Computed values

| Compound | Functional | Remark | 0 K thermochemical threshold energy [eV] |
|---|---|---|---|
| gas-phase dissociative electron attachment e⁻ + AsCl2(NEtMe) → AsCl(NEtMe)⁻ + Cl | ωB97M-V//ωB97X-D3(BJ) | not checked against measurements | 1.89 |